Calculated properties

1. yttrium and phosphorus co-doped tetragonal-phase HfO2 (P42/nmc), at 6.25% and 6.25% of cation sites, respectively, zero stress, one Hf28Y2P2O64 special quasirandom structure (SQS): r²SCAN+rVV10 (remark: not checked against measurements; the tetragonal cell is distorted, and is tetragonal only on average) bulk modulus (Voigt–Reuss–Hill average) 212 GPa, G_VRH 59 GPa